DFT results

compound  case  functional  remark  band position (harmonic approximation) [cm⁻¹]
(0001) surface of α-quartz SiO2 bearing 9.7 geminal silanols per nm²  band of the bend of OH bonded to Hf and Si (one mode per cell) at the reacting site after the step O-H* + HfCl4 → O-HfCl3* + HCl, supercell cross-section 1.4 nm²  PBEsol  such values missed their lab check in r2SCAN+rVV10; the product may have lower forms  1173